Ni2H [P-3m1] was studied in DFT-r2SCAN, where its plasma frequency ω_p equals 4.64 eV, its Fermi-surface rms average of v_F equals 2.28 ×10⁵ m/s, its product of resistivity and mean free path equals 6.20 ×10⁻¹⁶ Ω m², its lowest plasma frequency ω_p equals 4.13 eV, its Drude plasma energy (maximum over directions) equals 4.88 eV and its ρλ product along the best axis equals 5.18 ×10⁻¹⁶ Ω m².

Within DFT-r2SCAN, MgHf3Mn2 [P4/mmm, #123] is found to have a formation energy from the elements of 0.03 eV atom⁻¹.

SrMg4Au [Pmma, #51] was studied in DFT-r2SCAN, where its strontium electric field gradient (V_zz) equals 3.76 ×10²¹ V/m², its η_Q(Sr) equals 0.57, its magnitude of e²qQ/h at the Sr site equals 27.8 MHz and its highest Sr NQR frequency equals 4.50 MHz.

Within DFT-r2SCAN, Y12Fe6Ge [Im-3, #204] is found to have a DOS at the Fermi level of 0.88 per eV per atom.

Within r2SCAN+U, Ca2MnRuO6 [P21/m, #11] is found to have a net spin moment of 0.10 μB per atom.

LaMgH5 [Cmcm, #63] was studied in DFT-r2SCAN, where its electron effective mass m* equals 0.55 mₑ.

RbH2BrF8 [C2/m] was studied in DFT-r2SCAN, where its number of electrons in occupied 2p states per F atom equals 5.5 and its centre of gravity of the occupied F 2p states with respect to the top of the valence band equals -2.84 eV.

Ca2TeS [P63/mmc, #194] was studied in r2SCAN+rVV10, where its calcium electric field gradient (V_zz) equals -0.149 ×10²¹ V/m², its η_Q(Ca) equals 0.00, its magnitude of e²qQ/h at the Ca site equals 0.147 MHz, its highest Ca NQR frequency equals 0.032 MHz, its tellurium electric field gradient (V_zz) equals 8.17 ×10²¹ V/m² and its η_Q(Te) equals 0.00.

Within r2SCAN+rVV10, C4H6O4 [P21/c, #14] is found to have a formation energy from the elements of -0.74 eV atom⁻¹.

Within r2SCAN+rVV10, C9H18N2O3S [P21, #4] is found to have an effective mass of electrons along the crystallographic a axis of 18 mₑ, an effective electron mass along c* of 19 mₑ and an electron effective mass along the b axis of 25 mₑ.

platinum(II) sulfate [Ibam, #72] was studied in r2SCAN+rVV10 shifted to the HSE06 gap, where its refractive index along the a axis at 589 nm equals 2.01, its b-axis refractive index at 589 nm equals 1.84 and its n_c(589 nm) equals 2.03.

MgCu5Au6 [Immm] was studied in DFT-r2SCAN, where its bulk modulus equals 144 GPa.